Task: estimate the r2SCAN+U result for CoMgLa2O6 [#5].
Answer: calculated min. direct gap 1.74 eV

Q: What does r2SCAN give for Ca4NaGe3 [#140]?
A: The maximum atomic magnetic moment μ_max is 0.06 μB, the net magnetization is 0.01 T and the unsigned degree of spin polarisation at EF is 27 %.

Q: What does r2SCANh give for BiBaO2F [#63]?
A: The magnetic moment per atom is 0.00 μB/atom.

Task: estimate the r2SCAN result for BiAuK2 [#63].
Answer: crystallographic density Dx 5.67 g/cm³, energy above the lowest-energy combination of other phases -40 meV per atom and cohesive energy 2.38 eV atom⁻¹